At the transition-state theory on r²SCAN+rVV10 level, MoCl5 adsorbed on a full inhibitor layer of trimethylamine (bound by NMe3 → C3H8N* + ½ H2; 3.3 per nm²), less one molecule per cell, on clean (110) facet of Mo (in-plane cell area 1.54 nm²) (remark: not checked against measurements; with estimated vibrations) shows an Arrhenius E_a for molecular desorption at 400 °C of 5.71 eV, a log10 of the pre-exponential for desorption of the adsorbed molecule without reaction, in s⁻¹, at 400 °C of 18.1, a decadic logarithm of the molecular desorption rate constant in s⁻¹ at 250 °C of -37.0, a decadic logarithm of the molecular desorption rate constant in s⁻¹ at 400 °C of -24.7 and a decadic logarithm of the molecular desorption rate constant in s⁻¹ at 550 °C of -16.9.

According to transition-state theory on r²SCAN+rVV10, W(CO)6 adsorbed on a full inhibitor layer of (dimethylamino)trimethylsilane (bound by SiMe3(NMe2) + H* → SiC3H9* + C2H7N; 2.8 per nm²), less one molecule per cell, on amorphous SiO₂ surface bearing 4.1 OH groups per nm² (in-plane cell area 1.45 nm²) (remark: not checked against measurements; one patch of a glass that a learned potential made; the slab has a lower form; with estimated vibrations) has an Arrhenius E_a for molecular desorption at 250 °C of 0.50 eV, a log10 of the pre-exponential for desorption of the adsorbed molecule without reaction, in s⁻¹, at 250 °C of 16.5, a decadic logarithm of the molecular desorption rate constant in s⁻¹ at 150 °C of 10.6, a decadic logarithm of the molecular desorption rate constant in s⁻¹ at 250 °C of 11.7 and a decadic logarithm of the molecular desorption rate constant in s⁻¹ at 350 °C of 12.5.

At the transition-state theory on r²SCAN+rVV10 level, tetrakis(dimethylamido)hafnium adsorbed on a full inhibitor layer of (dimethylamino)trimethylsilane (bound by SiMe3(NMe2) + H* → SiC3H9* + C2H7N; 2.7 per nm²), less one molecule per cell, on amorphous Al2O3 with 7.2 OH per nm² (1.11 nm² cell) (remark: not checked against measurements; one patch of a glass that a learned potential made; the slab has a lower form; with estimated vibrations) shows an Arrhenius E_a for molecular desorption at 250 °C of 0.93 eV, a log10 of the pre-exponential for desorption of the adsorbed molecule without reaction, in s⁻¹, at 250 °C of 19.1, a decadic logarithm of the molecular desorption rate constant in s⁻¹ at 150 °C of 8.0, a decadic logarithm of the molecular desorption rate constant in s⁻¹ at 250 °C of 10.1 and a decadic logarithm of the molecular desorption rate constant in s⁻¹ at 350 °C of 11.5.

According to transition-state theory on r²SCAN+rVV10, tricarbonyl(trimethylenemethane)ruthenium adsorbed on a full inhibitor layer of aniline (bound by aniline → aniline*; 1.8 per nm²), less one molecule per cell, on bare Pt(111) (1.67 nm² cell) (remark: not checked against measurements; with estimated vibrations) has an Arrhenius E_a for molecular desorption at 250 °C of 3.96 eV, a log10 of the pre-exponential for desorption of the adsorbed molecule without reaction, in s⁻¹, at 250 °C of 18.9, a decadic logarithm of the molecular desorption rate constant in s⁻¹ at 150 °C of -28.3, a decadic logarithm of the molecular desorption rate constant in s⁻¹ at 250 °C of -19.3 and a decadic logarithm of the molecular desorption rate constant in s⁻¹ at 350 °C of -13.1.

According to transition-state theory on r²SCAN+rVV10, (cyclopentadienyl)tris(dimethylamido)hafnium adsorbed on a full inhibitor layer of thiophene (bound by thiophene → C4H4S*; 2.7 per nm²) on clean (110) facet of W (in-plane cell area 1.48 nm²) (remark: not checked against measurements; with estimated vibrations) has an Arrhenius E_a for molecular desorption at 250 °C of 0.92 eV, a log10 of the pre-exponential for desorption of the adsorbed molecule without reaction, in s⁻¹, at 250 °C of 19.1, a decadic logarithm of the molecular desorption rate constant in s⁻¹ at 150 °C of 8.1, a decadic logarithm of the molecular desorption rate constant in s⁻¹ at 250 °C of 10.3 and a decadic logarithm of the molecular desorption rate constant in s⁻¹ at 350 °C of 11.7.

According to transition-state theory on r²SCAN+rVV10, tetrakis(tert-butoxo)hafnium adsorbed on a full inhibitor layer of (dimethylamino)trimethylsilane (bound by SiMe3(NMe2) + H* → SiC3H9* + C2H7N; 2.5 per nm²) on amorphous HfO₂ surface bearing 6.7 OH groups per nm² (in-plane cell area 1.19 nm²) (remark: not checked against measurements; crowded by its periodic images; one patch of a glass that a learned potential made; with estimated vibrations) has an Arrhenius E_a for molecular desorption at 250 °C of 0.86 eV, a log10 of the pre-exponential for desorption of the adsorbed molecule without reaction, in s⁻¹, at 250 °C of 20.8, a decadic logarithm of the molecular desorption rate constant in s⁻¹ at 150 °C of 10.5 and a decadic logarithm of the molecular desorption rate constant in s⁻¹ at 250 °C of 12.5.

According to transition-state theory on r²SCAN+rVV10, HfCl4 adsorbed on a full inhibitor layer of aniline (bound by aniline + OH* → C6H6N* + H2O; 3.6 per nm²), less one molecule per cell, on model of the native oxide film on cobalt, wurtzite CoO(0001) with bridging OH at a surface density of 5.7 nm⁻² (in-plane cell area 1.40 nm²) (remark: not checked against measurements; with estimated vibrations) has an Arrhenius E_a for molecular desorption at 250 °C of 2.69 eV, a log10 of the pre-exponential for desorption of the adsorbed molecule without reaction, in s⁻¹, at 250 °C of 17.9, a decadic logarithm of the molecular desorption rate constant in s⁻¹ at 150 °C of -14.1, a decadic logarithm of the molecular desorption rate constant in s⁻¹ at 250 °C of -8.0 and a decadic logarithm of the molecular desorption rate constant in s⁻¹ at 350 °C of -3.8.

According to transition-state theory on HSE06-D3(BJ)//r²SCAN+rVV10, SiCl4 adsorbed on bare Si₀.₅Ge₀.₅(100) slab whose surface dimers are buckled with p(2×2) periodicity (in-plane cell area 1.22 nm²) (remark: not checked against measurements; one random arrangement of the alloy) has an Arrhenius E_a for molecular desorption at 250 °C of 0.54 eV, a decadic logarithm of the molecular desorption rate constant in s⁻¹ at 150 °C of 9.1, a decadic logarithm of the molecular desorption rate constant in s⁻¹ at 250 °C of 10.3, a decadic logarithm of the molecular desorption rate constant in s⁻¹ at 350 °C of 11.2 and a decadic logarithm of the molecular desorption rate constant in s⁻¹ at 450 °C of 11.7.

At the transition-state theory on r²SCAN+rVV10 level, pentakis(dimethylamido)tantalum adsorbed on a full inhibitor layer of (dimethylamino)trimethylsilane (bound by SiMe3(NMe2) → SiC5H14N* + ½ H2; 1.9 per nm²), less one molecule per cell, on clean (0001) facet of Ru (in-plane cell area 1.57 nm²) (remark: not checked against measurements; with estimated vibrations) shows an Arrhenius E_a for molecular desorption at 250 °C of 1.35 eV, a log10 of the pre-exponential for desorption of the adsorbed molecule without reaction, in s⁻¹, at 250 °C of 19.6, a decadic logarithm of the molecular desorption rate constant in s⁻¹ at 150 °C of 3.5, a decadic logarithm of the molecular desorption rate constant in s⁻¹ at 250 °C of 6.6 and a decadic logarithm of the molecular desorption rate constant in s⁻¹ at 350 °C of 8.7.

According to transition-state theory on rev-vdW-DF2//r²SCAN+rVV10, Mo(C6H6)2 adsorbed on a full inhibitor layer of butanethiol (bound by BuSH → C4H9S* + ½ H2; 5.6 per nm²), less one molecule per cell, on bare TiN(100) (1.78 nm² cell) (remark: not checked against measurements; a structure isn't fully relaxed; the reference layer relaxed to a lower form; with estimated vibrations) has an Arrhenius E_a for molecular desorption at 250 °C of 0.41 eV, a decadic logarithm of the molecular desorption rate constant in s⁻¹ at 150 °C of 11.5, a decadic logarithm of the molecular desorption rate constant in s⁻¹ at 250 °C of 12.5 and a decadic logarithm of the molecular desorption rate constant in s⁻¹ at 350 °C of 13.1.

At the transition-state theory on optB88-vdW//r²SCAN+rVV10 level, RuO4 adsorbed on a full inhibitor layer of methanesulfonic acid (bound by MeSO3H → CH3SO3* + ½ H2; 5.4 per nm²), less one molecule per cell, on clean (111) facet of Cu (in-plane cell area 1.48 nm²) (remark: not checked against measurements; the inhibitors move aside, over an unknown barrier; the reference layer relaxed to a lower form; with estimated vibrations) shows an Arrhenius E_a for molecular desorption at 250 °C of 1.43 eV, a decadic logarithm of the molecular desorption rate constant in s⁻¹ at 150 °C of -0.1, a decadic logarithm of the molecular desorption rate constant in s⁻¹ at 250 °C of 3.2 and a decadic logarithm of the molecular desorption rate constant in s⁻¹ at 350 °C of 5.4.

At the transition-state theory on HSE06-D3(BJ)//r²SCAN+rVV10 level, bis(tert-butylimido)bis(dimethylamido)molybdenum adsorbed on a full inhibitor layer of acetic acid (bound by AcOH + NH2* → C2H3O2* + NH3; 4.3 per nm²), less one molecule per cell, on amorphous Si₃N₄ with 4.3 NH₂ and 4.3 NH per 100 Å² of surface (in-plane cell area 1.16 nm²) (remark: not checked against measurements; one patch of a glass that a learned potential made; the slab has a lower form; with estimated vibrations) shows an Arrhenius E_a for molecular desorption at 250 °C of 0.92 eV, a decadic logarithm of the molecular desorption rate constant in s⁻¹ at 150 °C of 8.8, a decadic logarithm of the molecular desorption rate constant in s⁻¹ at 250 °C of 10.9 and a decadic logarithm of the molecular desorption rate constant in s⁻¹ at 350 °C of 12.3.